First-principles data

Within band alignment (HSE06, as a correction to r²SCAN+rVV10), the (001) surface of NaAlMo2O8 in C2/c is found to have a HSE06 limiting barrier height for carriers from CdTe of 1.62 eV, a HSE06 hole injection barrier from CdTe at the lowest-energy surface of 2.13 eV and an E_CBM − E_CBM(CdTe) for the most stable facet in HSE06 of 1.62 eV.